First-principles data

* PtWTa2Si2Ge2 (Pm, No. 6): PBE density 12.31 g/cm³, mean distance to the nearest neighbour 2.540 Å, lattice constant a 4.811 Å, lattice constant b 4.330 Å, lattice constant c 6.168 Å, β of the conventional cell 98.45 °